Calculated properties

orthorhombic Hf4CN3 in Cmmm was studied in GGA-PBEsol, where its cell volume per atom equals 12 A^3/atom.

Within DFT-LDA, trigonal ScGe2SbS5 in P3m1 is found to have a harmonic average of the effective mass of holes over crystal directions of 0.406 m_e.

rhombohedral V2TiSi2C5 in R3m was studied in MS2, where its near-Fermi-level density of states (DOS, window half-width ≈ 0.2 eV) equals 0.414 states/eV per atom.

trigonal Mo2W2S3Se5 in P3m1 (at 4 GPa) was studied in PBE+D3(BJ), where its volume change equals -5.824 %.

orthorhombic tantalum pentoxide in Cmmm (at 5 GPa) was studied in GGA-PBEsol (remark: without LO-TO splitting), where its highest-frequency Γ mode without LO–TO splitting equals 891 cm-1.

hexagonal SrIn3 in P6_3/mmc was studied in r²SCAN (remark: doubtful: it includes the strain energy of another functional's geometry), where its E_form equals -0.4 eV/atom.

Measurements on TiO2 (anatase, I41/amd) find an electron mass of 1 m_e (approximate). Within r2SCAN+D3(BJ), hexagonal titanium dioxide in P6_222 is found to have an average electron effective mass of 1.21 m_e.

trigonal Cu3TaTi2 in P3m1 was studied in PET-OMat-S (machine-learned potential), where its E_form equals 0.1 eV/atom.